orthorhombic WNbS3Te in Pmm2
functional: HSE06
DOS within ~0.4 eV of E_F: 0.282 states/eV per atom